Computed values

| compound | symmetry | theory | result |
|---|---|---|---|
| CMg$_2$Ni$_6$ | P4/mmm, No. 123 | r2SCAN | avg. Bader charge (Mg) 1.59 e; avg. Bader charge (Ni) -0.35 e; avg. Bader charge (C) -1.06 e |
| BaFeN2 | Cmce | r2SCAN | avg. Bader charge (Ba) 1.45 e; avg. Bader charge (Fe) 1.25 e; avg. Bader charge (N) -1.35 e |
| BrKO$_3$U | Cmcm, No. 63 | r2SCAN | avg. Bader charge (K) 0.89 e; avg. Bader charge (U) 2.96 e; avg. Bader charge (O) -1.05 e; avg. Bader charge (Br) -0.70 e |
| H$_2$I$_3$La | C2/m, No. 12 | r²SCAN+rVV10 | avg. Bader charge (La) 1.89 e; avg. Bader charge (H) -0.01 e; avg. Bader charge (I) -0.62 e |
| Ba$_6$Pt$_2$S | R$\bar{3}$, No. 148 | r2SCAN | avg. Bader charge (Ba) 0.90 e; avg. Bader charge (Pt) -1.87 e; avg. Bader charge (S) -1.54 e |
| CuGa$_4$Ir$_3$La$_2$ | P$\bar{4}$m2, No. 115 | r2SCAN | avg. Bader charge (La) 1.64 e; avg. Bader charge (Ir) -1.43 e; avg. Bader charge (Cu) -0.19 e; avg. Bader charge (Ga) 0.31 e |
| Zr3PTe3 | P21/m | r²SCAN+rVV10 | avg. Bader charge (Zr) 1.64 e; avg. Bader charge (P) -2.00 e; avg. Bader charge (Te) -0.98 e |
| SrCuCmS$_3$ | Cmcm, No. 63 | r2SCAN | avg. Bader charge (Sr) 1.56 e; avg. Bader charge (Cu) 0.39 e; mean net Bader charge per curium atom 1.81 e; avg. Bader charge (S) -1.25 e |
| INiO$_6$Ra | P312, No. 149 | r2SCAN | avg. Bader charge (Ra) 1.75 e; avg. Bader charge (Ni) 1.47 e; avg. Bader charge (I) 3.58 e; avg. Bader charge (O) -1.13 e |
| CaSc$_3$Se$_4$ | Cmmm, No. 65 | r2SCAN | avg. Bader charge (Ca) 1.40 e; avg. Bader charge (Sc) 1.60 e; avg. Bader charge (Se) -1.55 e |
| PtSi$_2$Ti$_2$ | C2/m, No. 12 | r2SCAN | avg. Bader charge (Ti) 1.37 e; avg. Bader charge (Pt) -2.00 e; avg. Bader charge (Si) -0.37 e |
| C$_5$H$_{10}$N$_2$O$_5$ | C2/c, No. 15 | r²SCAN+rVV10 | avg. Bader charge (C) 1.08 e; avg. Bader charge (H) 0.36 e; avg. Bader charge (O) -1.26 e; avg. Bader charge (N) -1.33 e |
| Ba$_3$Cu$_2$O$_6$ | I4/mmm, No. 139 | r2SCAN | avg. Bader charge (Ba) 1.55 e; avg. Bader charge (Cu) 1.24 e; avg. Bader charge (O) -1.19 e |
| CrF$_6$Pd | R$\bar{3}$, No. 148 | r²SCAN+U | avg. Bader charge (Pd) 1.66 e; avg. Bader charge (Cr) 2.11 e; avg. Bader charge (F) -0.63 e |
| Pd$_3$Pt$_3$Rh | R$\bar{3}$, No. 148 | r2SCAN | avg. Bader charge (Rh) 0.24 e; avg. Bader charge (Pd) 0.06 e; avg. Bader charge (Pt) -0.14 e |
| PtSc$_3$Si$_3$ | C2/m, No. 12 | r2SCAN | avg. Bader charge (Sc) 1.53 e; avg. Bader charge (Pt) -1.95 e; avg. Bader charge (Si) -0.88 e |